With DFT (r2SCAN), we obtain for CuMnFeS₄ (P4₁22, tetragonal) a states at the Fermi level per eV per atom of its element (Cu 3d) of 0.050, a states at the Fermi level per eV per atom of its element (Mn 3d) of 0.044, a states at the Fermi level per eV per atom of its element (Fe 3d) of 0.16 and a states at the Fermi level per eV per atom of its element (S 3p) of 0.048.
Calculations on La₂Mg₃Ni₂Al (Cm, monoclinic) with DFT (r2SCAN) yield an electrons per atom (filled shells, Al 3p) of 2.6 and a band centre from the Fermi level (filled shells, Al 3p) of -2.22 eV.
With r²SCAN+rVV10, we obtain for Ca₄Sb₃ (I4̄3d, cubic) a reflectance (450 nm) of 40 %, a reflectance (550 nm) of 34 %, a reflectance (633 nm) of 25 % and a reflectance (650 nm) of 23 %.
With DFT (r2SCAN), we obtain for Y₄Ga₂N (I4/mmm, tetragonal) an interband ε2 (3 eV) of 11 and an interband ε2 (5 eV) of 7.3.
With DFT (r2SCAN), we obtain for YHfNi₂ (P4/mmm, tetragonal) an interband ε2 (3 eV) of 11 and an interband ε2 (5 eV) of 11.
Calculations on Ba₃Cu₂Ga₉ (Immm, orthorhombic) with DFT (r2SCAN) yield a states at the Fermi level of 0.34 per eV per atom.
With r²SCAN+SOC, we obtain for LiBa₄Mo₂N₇ (P2/c, monoclinic) a r2SCAN gap with the coupling of 2.19 eV.
With DFT (r2SCAN), we obtain for ordered Nb₃In₀.₇₅Ga₀.₂₅ (Pmmm, orthorhombic) an electrons per atom (filled shells, Ga 4s) of 1.0, a band centre from the Fermi level (filled shells, Ga 4s) of -7.01 eV, an electrons per atom (filled shells, Ga 4p) of 2.3 and a band centre from the Fermi level (filled shells, Ga 4p) of -2.68 eV.
Calculations on C₃H₃NOS₂ (P2₁/c, monoclinic) with r²SCAN+rVV10 yield an electron density of states mass of 4.2 m_e, an effective density of conduction states at 300 K of 2.2e+20 per cm³, a distance to the next conduction band of 0.00 eV, a hole mass of 5.5 m_e, a hole density of states mass of 5.5 m_e and an effective density of valence states at 300 K of 3.2e+20 per cm³.
Calculations on Zr₂PdZn₁₆ (R3m, rhombohedral) with DFT (r2SCAN) yield a reflectance (450 nm) of 50 %, a reflectance (550 nm) of 49 %, a reflectance (633 nm) of 53 % and a reflectance (650 nm) of 54 %.
With hybrid DFT (HSE06), we obtain for Cs₂Er₂HfTe₆ (C2/m, monoclinic) (remark: 4f levels left out) a computed band gap of 1.43 eV.
Calculations on PdCu₄Au₅ (P4/mmm, tetragonal) with DFT (r2SCAN) yield a resistivity times mean free path along worst axis of 12.4 ×10⁻¹⁶ Ω m².
Calculations on Na₃Ga₃Te₂O₁₂ (Ia3̄d, cubic) with DFT (r2SCAN) yield a quadrupole coupling size (Ga) of 9.99 MHz, a highest NQR line (Ga) of 5.00 MHz, a field gradient Vzz (Te) of 5.75 ×10²¹ V/m², a field gradient's asymmetry (Te) of 0.00, a field gradient Vzz (O) of 12.9 ×10²¹ V/m² and a field gradient's asymmetry (O) of 0.43.
Calculations on NbVB₄ (Immm, orthorhombic) with DFT (r2SCAN) yield an electrons per atom (filled shells, Nb 4d) of 4.1, a band centre from the Fermi level (filled shells, Nb 4d) of -4.81 eV, an electrons per atom (filled shells, V 3d) of 3.9, a band centre from the Fermi level (filled shells, V 3d) of -2.94 eV, an electrons per atom (filled shells, B 2p) of 2.5 and a band centre from the Fermi level (filled shells, B 2p) of -6.10 eV.
With DFT (r2SCAN), we obtain for Mg₂TiAu₃ (P4/mmm, tetragonal) a shear modulus of 40.1 GPa, a Young's modulus of 107 GPa, a Poisson ratio of 0.33, a density of 11 g/cm³, a hydrostatic bulk modulus of 107 GPa and a universal anisotropy index of 1.6.
Calculations on V₄CrCo (P4/mmm, tetragonal) with DFT (r2SCAN) yield a computed band gap of 0.00 eV.